Formula & Space group & Case & Theory & Remark & Surface formation energy [J/m2] & expt. \\
\hline
cadmium oxide & No. 140 & (101) face, thickness t = 8.0 Å & HSE06 & - & 0.66 & CdO (Fm-3m): mean surface energy 0.5 J/m² (rough surface enthalpy from heat of dissolution of powder, heat of solution calorimetry) \\
selenium & No. 221 & (111) face, thickness t = 16.1 Å & HSE06 & doubtful: it includes the strain energy of another functional's geometry & 0.39 & Se (P3121): mean surface energy 0.291 J/m² (sessile drop) \\
GaAlNAs & No. 31 & (110) face, thickness t = 12.6 Å & PBEsol & - & 0.89 & - \\
SrNiCu$_{2}$ & No. 166 & (10$\bar{1}$0) face, thickness t = 4.7 Å & r²SCAN+rVV10 & - & 1.33 & - \\
La$_{2}$Rh$_{2}$Au & No. 127 & (100) face, thickness t = 3.7 Å & r2SCAN & - & 1.04 & - \\
LaNb$_{2}$Al$_{4}$ & No. 139 & (100) face, thickness t = 3.5 Å & PBEsol & - & 1.86 & - \\
CdZn$_{3}$S$_{2}$Te$_{2}$ & No. 156 & (11$\bar{2}$0) face, thickness t = 10.3 Å & HSE06 & - & 0.22 & - \\
ordered Rb$_{2}$S$_{0.5}$Se$_{0.5}$ & No. 166 & (11$\bar{2}$0) face, thickness t = 5.5 Å & PBEsol+D3 & doubtful: it includes the strain energy of another functional's geometry & 0.39 & - \\
MnFe$_{5}$Ni$_{4}$ & No. 99 & (110) face, thickness t = 6.9 Å & MEAM (force field) & - & 2.08 & - \\
rhenium trioxide & No. 191 & (10$\bar{1}$0) face, thickness t = 12.3 Å & r2SCAN & - & 1.06 & - \\
TiAg$_{2}$Cu$_{3}$Al$_{4}$ & No. 8 & (010) face, thickness t = 8.3 Å & WC & doubtful: it includes the strain energy of another functional's geometry & 1.35 & - \\
Zr$_{6}$CuAs$_{2}$ & No. 189 & (10$\bar{1}$0) face, thickness t = 19.2 Å & optPBE-vdW & doubtful: it includes the strain energy of another functional's geometry & 1.69 & - \\
Cd$_{2}$ZnS$_{3}$ & No. 31 & (010) face, thickness t = 12.1 Å & Stillinger-Weber (force field) & - & 0.95 & - \\
ZrRh$_{2}$ & No. 62 & (100) face, thickness t = 8.3 Å & MACE-MPA-0 (machine-learned potential) & - & 2.06 & - \\
La$_{2}$PdCu & No. 38 & (010) face, thickness t = 3.9 Å & PET-OMat-S (machine-learned potential) & - & 0.80 & - \\
ordered Cd$_{0.5}$Zn$_{0.5}$O & No. 36 & (010) face, thickness t = 12.6 Å & HSE12 & doubtful: it includes the strain energy of another functional's geometry & 1.10 & - \\